Calculated properties

When La5Y3Se8 (space group R-3m) is calculated with r²SCAN+rVV10, the nearest neighbours (Y–Se) is 2.90 Å and the nearest neighbours (La–Se) is 2.98 Å. We ran r²SCAN+rVV10 on Pb6Sb2AsI3 (space group C2/m, no. 12) and found that its nearest neighbours (Pb–As) is 2.97 Å, its nearest neighbours (Pb–Sb) is 3.12 Å and its nearest neighbours (Pb–I) is 3.43 Å. When Gd6AmO12 (space group R-3, no. 148) is calculated with DFT-r2SCAN, the nearest neighbours (Am–O) is 2.08 Å and the nearest neighbours (Gd–O) is 2.25 Å. When LaSc3Se6 (space group P2_1/m, no. 11) is calculated with DFT-r2SCAN, the nearest neighbours (Sc–Se) is 2.63 Å and the nearest neighbours (La–Se) is 3.03 Å. We ran DFT-r2SCAN on Tl2PbOsO6 (space group R-3) and found that its nearest neighbours (Os–O) is 1.86 Å, its nearest neighbours (Pb–O) is 2.52 Å and its nearest neighbours (Tl–O) is 2.63 Å. When La5Sb2Te2 (space group Cmce, no. 64) is calculated with r²SCAN+rVV10, the nearest neighbours (La–Te) is 3.22 Å and the nearest neighbours (La–Sb) is 3.23 Å. When RbLi3Hg4Br12 (space group R32, no. 155) is calculated with r²SCAN+rVV10, the nearest neighbours (Hg–Br) is 2.54 Å, the nearest neighbours (Li–Br) is 2.65 Å and the nearest neighbours (Rb–Br) is 3.50 Å. When GaTe (space group R-3m) is calculated with r²SCAN+rVV10, the nearest neighbours (Ga–Ga) is 2.42 Å and the nearest neighbours (Ga–Te) is 2.67 Å. When CePt2Zn (space group P6_3/mmc, no. 194) is calculated with DFT-r2SCAN, the nearest neighbours (Pt–Zn) is 2.64 Å and the nearest neighbours (Ce–Pt) is 3.00 Å. When CrIr (space group Cmmm, no. 65) is calculated with DFT-r2SCAN, the nearest neighbours (Cr–Cr) is 2.39 Å and the nearest neighbours (Cr–Ir) is 2.61 Å. We ran r²SCAN+rVV10 on Na3CeCl7 (space group Cm, no. 8) and found that its nearest neighbours (Ce–Cl) is 2.63 Å and its nearest neighbours (Na–Cl) is 2.70 Å. When BiMnSn2Se5 (space group Cmc21) is calculated with r²SCAN+rVV10, the nearest neighbours (Mn–Se) is 2.44 Å, the nearest neighbours (Sn–Se) is 2.70 Å and the nearest neighbours (Bi–Se) is 2.78 Å. We ran r²SCAN+rVV10 on SrHBr3 (space group Pna2_1, no. 33) and found that its nearest neighbours (H–Br) is 1.50 Å and its nearest neighbours (Sr–Br) is 3.06 Å. We ran DFT-r2SCAN on RbNaPdF6 (space group P312, no. 149) and found that its nearest neighbours (Pd–F) is 1.92 Å, its nearest neighbours (Na–F) is 2.30 Å and its nearest neighbours (Rb–F) is 2.80 Å. When K2CdI4 (space group P21/m) is calculated with r²SCAN+rVV10, the nearest neighbours (Cd–I) is 2.77 Å and the nearest neighbours (K–I) is 3.50 Å. When NiIr (space group Pmmn, no. 59) is calculated with DFT-r2SCAN, the nearest neighbours (Ni–Ir) is 2.56 Å.